Calculated properties

| Formula | System | Method | Remark | Lower limit of log10 of the uptake rate on TiN(100) over that on SiO2 (150 °C) | Lower limit of log10 of the uptake rate on TiN(100) over that on SiO2 (250 °C) | Upper limit of log10 of the uptake rate on TiN(100) over that on SiO2 (150 °C) | Upper limit of log10 of the uptake rate on TiN(100) over that on SiO2 (250 °C) |
|---|---|---|---|---|---|---|---|
| bare TiN(100) against amorphous SiO<sub>2</sub> terminated by 4.1 OH per nm² | initial uptake of bis(cyclopentadienyl)ruthenium after the inhibitor (dimethylamino)trimethylsilane (100 Pa; a layer with a one-molecule gap in each cell wherever it stays), 10 Pa precursor partial pressure | transition-state theory on optB88-vdW//r2SCAN+rVV10 (no better than guessing on published processes) | r2SCAN+rVV10 missed its lab check on sticking probabilities; first steps on ideal surfaces, not a film's selectivity; one patch of a glass that a learned potential made; the limits are for a further step that takes 1 s or no time; the slab has a lower form; this approach missed its lab check on selectivity; uptake on SiO2 may be too high; uptake on TiN(100) may be too high | 9.9 | 7.9 | 14.3 | 11.5 |